First-principles data

Formula	Space group	Method	Remark	Result
Ti3RhMnCo	I4/mmm	MGGAC	-	density of states within about 0.4 eV of the Fermi level 0.511 states/eV per atom; spin polarisation near the Fermi level 47.32 %; largest spin moment on one atom 1.334 μB
Nb5MoC3N3	P3m1	MS0	-	density of states within about 0.4 eV of the Fermi level 0.357 states/eV per atom
Ta6CN5	Amm2	r2SCAN+SOC	-	density of states within about 0.4 eV of the Fermi level 0.126 states/eV per atom
RuPtNiAl3	P4mm	PBEsol	-	density of states within about 0.4 eV of the Fermi level 0.320 states/eV per atom
lanthanum monoxide	Fm-3m	HSEsol	doubtful	density of states within about 0.4 eV of the Fermi level 0.314 states/eV per atom
Ir4Ru	I4/m	AM05	-	density of states within about 0.4 eV of the Fermi level 0.897 states/eV per atom
Ba3Hf3Sb2P4	P-1	MS0	-	density of states within about 0.4 eV of the Fermi level 0.215 states/eV per atom
Ti2CN	P-3m1	LDA	-	density of states within about 0.4 eV of the Fermi level 0.278 states/eV per atom